Crystal, Symmetry, Functional, Result
Ag1 Bi1 K2, No. 63, r2SCAN + spin-orbit coupling, valence spin splitting 0.00 meV; valence spin splitting coefficient α 0.00 eV Å; conduction spin splitting 0.00 meV; conduction spin splitting coefficient α 0.00 eV Å
Al2 Au8 Si1, No. 71, r2SCAN, permittivity at 633 nm (ε1) -11; permittivity at 633 nm (ε2) 19
P4 Ru6 Y1, No. 187, r2SCAN, plasma frequency 3.13 eV; rms Fermi velocity 3.71 ×10⁵ m/s; resistivity times mean free path 20.1 ×10⁻¹⁶ Ω m²; lowest plasma frequency 2.38 eV; highest plasma frequency 4.24 eV; resistivity times mean free path along best axis 10.6 ×10⁻¹⁶ Ω m²
C30H30Gd2N2O16, P-1, HSE06, calculated band gap 4.42 eV
Au1 Cu1 Pt2 Sc4, No. 166, r2SCAN, resistivity times mean free path along worst axis 11.7 ×10⁻¹⁶ Ω m²
B32 NaTl, -, r2SCAN, reflectance (450 nm) 64 %; reflectance (550 nm) 69 %; reflectance (633 nm) 74 %; reflectance (650 nm) 75 %
Ag1 Al3 Sc3 Si2, No. 189, r2SCAN, volume 17.5 Å³/atom
Y2Nb4Al3N3, C2/c, r2SCAN, plasma frequency 2.12 eV; rms Fermi velocity 2.43 ×10⁵ m/s; resistivity times mean free path 28.9 ×10⁻¹⁶ Ω m²; lowest plasma frequency 2.00 eV; highest plasma frequency 2.31 eV; resistivity times mean free path along best axis 24.9 ×10⁻¹⁶ Ω m²